| formula | case | theory | remark | result |
|---|---|---|---|---|
| amorphous Al2O3 with 7.2 OH per nm² | reaction O-H* + MoCp2H2 → O-MoH2(C5H5)* + CpH (MoCp2H2 = bis(cyclopentadienyl)dihydridomolybdenum) at a full inhibitor layer of bis(dimethylamino)dimethylsilane (bound by SiMe2(NMe2)2 + H* → SiC4H12N* + C2H7N; 1.8 per nm²), 1.11 nm² cell, gas at 10 Pa | transition-state theory on optB88-vdW//r²SCAN+rVV10 | not checked against measurements; one patch of a glass that a learned potential made; the slab has a lower form; with estimated vibrations | log10 of the net turnover frequency in s⁻¹ at 150 °C, neglecting competing reactions -20.5; log10 of the net turnover frequency in s⁻¹ at 250 °C, neglecting competing reactions -16.7; log10 of the net turnover frequency in s⁻¹ at 350 °C, neglecting competing reactions -14.1 |
| SiOCH model surface of methylated a-SiO2 (2.8 Si-CH3/nm², 1.4 OH/nm²) | reaction O-H* + MoCp2H2 → O-MoH(C5H5)2* + H2 (MoCp2H2 = bis(cyclopentadienyl)dihydridomolybdenum), surface cell area 1.45 nm², p = 10 Pa | transition-state theory on ωB97M-V//r²SCAN+rVV10 | r2SCAN+rVV10 missed its lab check on sticking probabilities; one patch of a glass that a learned potential made; the slab may have a lower form; with estimated vibrations | log10 of the net turnover frequency in s⁻¹ at 150 °C, neglecting competing reactions -14.0; log10 of the net turnover frequency in s⁻¹ at 250 °C, neglecting competing reactions -11.5; log10 of the net turnover frequency in s⁻¹ at 350 °C, neglecting competing reactions -9.8; log10 of the net turnover frequency in s⁻¹ at 450 °C, neglecting competing reactions -8.5 |
| clean (0001) surface of ruthenium | reaction Ru(dmpd)2 → C14H21Ru* + H* (by C-H scission; Ru(dmpd)2 = bis(2,4-dimethylpentadienyl)ruthenium) at a full inhibitor layer of (dimethylamino)trimethylsilane (bound by SiMe3(NMe2) → SiC5H14N* + ½ H2; 1.9 per nm²), surface cell area 1.57 nm², p = 10 Pa | transition-state theory on r²SCAN+rVV10 | not checked against measurements; an unconfirmed saddle; assumes that the H is carried off; the inhibitors move aside, over an unknown barrier; with estimated vibrations | log10 of the net turnover frequency in s⁻¹ at 150 °C, neglecting competing reactions -5.7; log10 of the net turnover frequency in s⁻¹ at 250 °C, neglecting competing reactions -5.2; log10 of the net turnover frequency in s⁻¹ at 350 °C, neglecting competing reactions -4.8 |
| amorphous HfO2 with 6.7 OH/nm² | reaction O-H* + RuCpEt(CO)2 → O-RuEt(CO)2* + CpH (RuCpEt(CO)2 = dicarbonyl(cyclopentadienyl)(ethyl)ruthenium), surface cell area 1.19 nm², p = 10 Pa | transition-state theory on ωB97M-V//r²SCAN+rVV10 | r2SCAN+rVV10 missed its lab check on sticking probabilities; a higher saddle may lie on the way; one patch of a glass that a learned potential made | log10 of the net turnover frequency in s⁻¹ at 150 °C, neglecting competing reactions -9.4; log10 of the net turnover frequency in s⁻¹ at 250 °C, neglecting competing reactions -8.0; log10 of the net turnover frequency in s⁻¹ at 350 °C, neglecting competing reactions -7.0; log10 of the net turnover frequency in s⁻¹ at 450 °C, neglecting competing reactions -6.3 |
| a-Si3N4 with an areal density of 4.3 per nm² for NH2 and 4.3 per nm² for NH | reaction [C2H3O2]* + TiCl4 → Cl* + [C2H3O2]TiCl3 at a full inhibitor layer of acetic acid (bound by AcOH + NH2* → C2H3O2* + NH3; 4.3 per nm²), less one molecule per cell,, surface cell area 1.16 nm², p = 10 Pa | transition-state theory on ωB97M-V//r²SCAN+rVV10 | not checked against measurements; its edge-sharing tetrahedra may be unusually reactive; one patch of a glass that a learned potential made; the slab has a lower form; with estimated vibrations | log10 of the net turnover frequency in s⁻¹ at 150 °C, neglecting competing reactions -13.3; log10 of the net turnover frequency in s⁻¹ at 250 °C, neglecting competing reactions -8.3; log10 of the net turnover frequency in s⁻¹ at 350 °C, neglecting competing reactions -5.6 |
| bare W(110) | reaction Ti(NMe2)4 → C8H23N4Ti* + H* (by C-H scission; Ti(NMe2)4 = tetrakis(dimethylamido)titanium), 1.13 nm² cell, gas at 10 Pa | transition-state theory on rev-vdW-DF2//r²SCAN+rVV10 | this method missed its lab check on sticking probabilities | log10 of the net turnover frequency in s⁻¹ at 150 °C, neglecting competing reactions 4.2; log10 of the net turnover frequency in s⁻¹ at 250 °C, neglecting competing reactions 4.2; log10 of the net turnover frequency in s⁻¹ at 350 °C, neglecting competing reactions 4.1; log10 of the net turnover frequency in s⁻¹ at 450 °C, neglecting competing reactions 4.1 |
| clean TiN (100) facet | reaction Ru(tmm)(CO)3 → Ru(tmm)(CO)2* + CO* (Ru(tmm)(CO)3 = tricarbonyl(trimethylenemethane)ruthenium) at a full inhibitor layer of HCOOH (bound by HCOOH → CHO2* + ½ H2; 5.6 per nm²), surface cell area 1.78 nm², p = 10 Pa | transition-state theory on r²SCAN+rVV10 | not checked against measurements; a product has no bond to the surface, and might desorb; no saddle was found; the product can fall back, so it assumes a further step that takes 1 s; the products lie above the transition state; with estimated vibrations | log10 of the net turnover frequency in s⁻¹ at 150 °C, neglecting competing reactions -28.4; log10 of the net turnover frequency in s⁻¹ at 250 °C, neglecting competing reactions -25.6; log10 of the net turnover frequency in s⁻¹ at 350 °C, neglecting competing reactions -23.6 |